r2SCAN gives Ca16Al24Cr3TaO64 [No. 82] a net magnetic moment μ of 0.01 μB per atom.
r2SCAN+rVV10 predicts that ordered Bi2Te2.5Se0.5 [No. 8] has a net magnetic moment μ of 0.00 μB per atom.